DFT results

With HSE, we obtain for the (001) surface plane of scheelite-type lithium scandium tetrafluoride (12.5 Å film) a surface energy σ of 0.37 J/m^2.
Calculations on the (110) surface plane of Ag₃Au₂Pd₂ (C2/m, No. 12) (7.3 Å film) with PET-MAD-S 1.6 (machine-learned potential) yield a surface energy σ of 1.34 J/m^2.
Calculations on the (001) surface of V2Rh3 (Immm) (6.9 Å film) with HSE (remark: doubtful: it includes the strain energy of another functional's geometry) yield a surface energy σ of 2.26 J/m^2.
Calculations on the (110) surface of RuIrO4 (I41md) (11.2 Å film) with MS-B86bl (remark: doubtful: it includes the strain energy of another functional's geometry) yield a surface energy σ of 1.73 J/m^2.
With MACE-MPA-0 (machine-learned potential), we obtain for the (110) surface of Ba2Mg3Pt2 (C2/m) (4.0 Å film) a surface energy σ of 0.53 J/m^2.
Calculations on the (001) surface plane of MoCsO₃ (P2₁/m, No. 11) (14.2 Å film) with BLYP yield a surface energy σ of 0.11 J/m^2.
Calculations on the (101) surface plane of Mn₅MoV₄ (P4/mmm, No. 123) (11.2 Å film) with GGA-PBEsol (remark: doubtful: the cell isn't fully relaxed) yield a surface energy σ of 3.68 J/m^2.
With r²SCAN, we obtain for the (111) surface of Ti2Rh6B (Fm-3m) (9.0 Å film) a surface energy σ of 2.46 J/m^2.
Calculations on the (112̄0) surface plane of AlZnV₄C₂ (P6̄m2, No. 187) (4.3 Å film) with r²SCAN+D3(BJ) (remark: doubtful: it includes the strain energy of another functional's geometry) yield a surface energy σ of 3.06 J/m^2.
Calculations on the (110) surface plane of NiSc₂Mg (P4/mmm, No. 123) (9.0 Å film) with HSE (remark: doubtful: it includes the strain energy of another functional's geometry) yield a surface energy σ of 1.19 J/m^2.
With r²SCAN+D3(BJ)-ATM+SOC, we obtain for the (100) surface of BaAu4As2 (C2/m) (12.0 Å film) (remark: doubtful: it includes the strain energy of another functional's geometry) a surface energy σ of 0.78 J/m^2.
With r²SCAN+SOC, we obtain for the (10-10) surface of Mg6Pt2Ag (P-3m1) (8.0 Å film) (remark: doubtful: it includes the strain energy of another functional's geometry) a surface energy σ of 1.13 J/m^2.
With HSE12s, we obtain for the (101̄0) surface plane of Ag₅Pt (P6̄2m, No. 189) (17.0 Å film) (remark: doubtful: it includes the strain energy of another functional's geometry) a surface energy σ of 0.86 J/m^2.
Calculations on the (100) surface plane of BiSnCu₂Au₂ (I4mm, No. 107) (6.3 Å film) with GGA-PBEsol yield a surface energy σ of 0.89 J/m^2.
Calculations on the (0001) surface of Au2Ga2Sb (P63/mmc) (6.4 Å film) with HISS+SOC (remark: doubtful: it includes the strain energy of another functional's geometry) yield a surface energy σ of 0.72 J/m^2.
Calculations on the (112̄0) surface plane of Rh₃Mn₂Ge (P3̄m1, No. 164) (6.4 Å film) with GGA-PBEsol yield a surface energy σ of 2.01 J/m^2.
Calculations on the (110) surface plane of CuAsO₄ (I4₁md, No. 109) (9.0 Å film) with r²SCAN+D3(BJ) (remark: doubtful: it includes the strain energy of another functional's geometry) yield a surface energy σ of 0.72 J/m^2.
Calculations on the (001) surface plane of Mo₈W₃Ta (Immm, No. 71) (9.4 Å film) with WC (remark: doubtful: it includes the strain energy of another functional's geometry) yield a surface energy σ of 3.77 J/m^2.
Calculations on the (100) surface of Sc5SiSe4 (I4/m) (12.8 Å film) with PET-OMAD-S (machine-learned potential) yield a surface energy σ of 0.99 J/m^2.
Calculations on the (112̄0) surface plane of InTi₂ (P6₃/mmc, No. 194) (4.7 Å film) with SevenNet-0 (machine-learned potential) yield a surface energy σ of 1.24 J/m^2.
With r²SCAN+rVV10, we obtain for the (110) surface plane of CrW₃ (Fm3̄m, No. 225) (6.5 Å film) (remark: doubtful: it includes the strain energy of another functional's geometry) a surface energy σ of 3.88 J/m^2.
Calculations on the (101̄0) surface plane of CuRh₃Ti₂ (P3̄m1, No. 164) (11.1 Å film) with SOGGA (remark: doubtful: it includes the strain energy of another functional's geometry) yield a surface energy σ of 2.68 J/m^2.
Calculations on the (11-20) surface of HfZrN2 (P-6m2) (6.3 Å film) with optB88-vdW (remark: doubtful: it includes the strain energy of another functional's geometry) yield a surface energy σ of 2.72 J/m^2.
Calculations on the (001) surface plane of AgHfSc (Pnma, No. 62) (18.1 Å film) with MACE-MPA-0 (machine-learned potential) yield a surface energy σ of 2.04 J/m^2.
With GGA-PBEsol, we obtain for the (11-20) surface of Ti2NAs (R3m) (6.3 Å film) a surface energy σ of 2.09 J/m^2.
Calculations on the (001) surface plane of ZnCu₆Au₅ (Immm, No. 71) (11.8 Å film) with r²SCAN yield a surface energy σ of 1.25 J/m^2.
With WC, we obtain for the (100) surface plane of LiRbO (Pnma, No. 62) (9.7 Å film) (remark: doubtful: it includes the strain energy of another functional's geometry) a surface energy σ of 0.52 J/m^2.
Calculations on the (001) surface plane of CdNa₂SiSe₄ (I4̄2m, No. 121) (9.9 Å film) with PET-MAD-S 1.6 (machine-learned potential) yield a surface energy σ of 0.77 J/m^2.
Calculations on the (100) surface of Y5AsSb4 (I4/mmm) (8.6 Å film) with r²SCAN+SOC (remark: doubtful: it includes the strain energy of another functional's geometry) yield a surface energy σ of 1.13 J/m^2.
Calculations on the (112̄0) surface plane of SnPbPo₂ (R3̄m, No. 166) (4.6 Å film) with PET-MAD-S 1.6 (machine-learned potential) yield a surface energy σ of 0.17 J/m^2.
Calculations on the (100) surface plane of HfAsP (P4/nmm, No. 129) (10.7 Å film) with r²SCAN yield a surface energy σ of 1.43 J/m^2.
With SevenNet-0+D3(BJ) (machine-learned potential), we obtain for the (101̄1) surface plane of Bi₂BaO₆ (P3̄1m, No. 162) (7.4 Å film) a surface energy σ of 0.75 J/m^2.